HSE06 on r2SCAN geometries predicts that Pmc21 MgZnO2 doped with 2.6×10^21 cm^-3 Mo on Mg sites (12.5% substitution) (ordered alloy, periodic array of neutral dopants, at the undoped r2SCAN lattice, site symmetry 1, no spin-orbit coupling) (remark: not checked against measurements; the host is distorted throughout the cell; another form is close in energy, and other methods may prefer it) has a theoretical impurity-band centre of the third-lowest majority-spin in-gap band, measured from the valence-band maximum of 2.64 eV, a theoretical bottom of the third-lowest majority-spin impurity band in the gap (above the valence band edge) of 2.39 eV, a theoretical top of the third-lowest majority-spin impurity band in the gap (above the valence band edge) of 2.71 eV, an occupation of the third-lowest majority-spin in-gap impurity band of 100 %, a share on Mo of the third-lowest majority-spin impurity band in the gap of 43 % and a share on Mo's neighbors of the third-lowest majority-spin impurity band in the gap of 17 %. TASK on r2SCAN geometries predicts that rutile GeO2 (P42/mnm) doped with Mo on 2.08% of the Ge sites (7.5×10²⁰ cm⁻³) (neutral dopants arranged periodically, fixed undoped r2SCAN cell, without spin-orbit interaction) (remark: not checked against measurements) has a theoretical impurity-band centre of the third-lowest majority-spin in-gap band, measured from the valence-band maximum of 2.83 eV, a theoretical bottom of the third-lowest majority-spin impurity band in the gap (above the valence band edge) of 2.83 eV, a theoretical top of the third-lowest majority-spin impurity band in the gap (above the valence band edge) of 2.83 eV, an occupation of the third-lowest majority-spin in-gap impurity band of 0.0 %, a share on Mo of the third-lowest majority-spin impurity band in the gap of 76 % and a share on Mo's neighbors of the third-lowest majority-spin impurity band in the gap of 21 %.